Formula	Space group	System	Method	Remark	A_iso(¹³C) [MHz]	Axial component b of the carbon-13 hyperfine tensor (A∥ = a + 2b) [MHz]	Voronoi spin population of the atom [electrons]	s-orbital spin population in the atom's PAW sphere [electrons]	N_p↑ − N_p↓ in the atom's PAW sphere [electrons]
4H-SiC	-	N_C–O_C complex, 4H polytype, charge 0, spin 1/2, on the hexagonal site of C and the quasi-cubic site of C, about Cs symmetry, nucleus: C with 4 Si at 1.87 Å, 1.87 Å from the atom with the most spin, mean of 2 alike	hybrid DFT (HSE06)	this charge is never the stable one	14.4	3.13	0.038	0.002	0.012
cubic C	Fd3̄m	F_C center, charge -1, spin 1, about C3v symmetry, nucleus: C with 3 C at 1.46 to 1.48 Å, with the most spin, mean of 3 alike	hybrid DFT (HSE06)	-	79.0	29.8	0.499	0.032	0.323